Computed values

Task: estimate the r2SCAN+D3(BJ) result for WAsI (Pm, monoclinic) (biaxially strained by -1.5% in the (001) plane).
Answer: largest I–ligand distance in the first coordination shell 2.826 angstrom and strain perpendicular to the (001) plane 0.695 %